Simulation summary

We ran HSE06 on triclinic AlInBeTeSe<sub>3</sub> (P1, no. 1) and found that its computed band gap is 2.1 eV.
When tetragonal Al<sub>2</sub>AgLiSe<sub>4</sub> (I-42m, no. 121) (under +3.6% shear between [110] and [001]) is calculated with DD-RSH-CAM, the computed band gap is 3.1 eV.
We ran HSE06 on LaBiSc2O6 (R3) (on the lattice of LaBiAl2O6) and found that its computed band gap is 3.7 eV.
When CaZrPbO5 (P-1) is calculated with r2SCAN+rVV10, the computed band gap is 2.0 eV.
When 1T-VTe<sub>2</sub> (-3% biaxial strain parallel to (0001)) is calculated with LDA, the computed band gap is 0.0 eV.
We ran HSE06 on RbAg3Te2 (P-3m1) (+0.8% biaxial strain in the (0001) plane) and found that its computed band gap is 2.4 eV.
We ran HSE06 on monoclinic Al<sub>6</sub>InSb<sub>3</sub>As<sub>4</sub> (C2/m, no. 12) (pressurized to 2 GPa) and found that its computed band gap is 0.0 eV.
When SiH4 (C2/c) (at 8 GPa) is calculated with HSE06, the computed band gap is 5.0 eV.
When Sr2MnO3 (Immm) (-1% uniaxial strain along [010]) is calculated with HSE06, the computed band gap is 0.0 eV.
When trigonal NiRuCaO<sub>6</sub> (P312, no. 149) is calculated with LDA+U, the computed band gap is 0.0 eV.
We ran HSE06+D3(BJ) on monoclinic In<sub>2</sub>Gd<sub>2</sub>Se<sub>5</sub>S (Cm, no. 8) and found that its computed band gap is 1.2 eV.
When triclinic AlGaTeSSe (P1, no. 1) is calculated with HSE06, the computed band gap is 1.7 eV.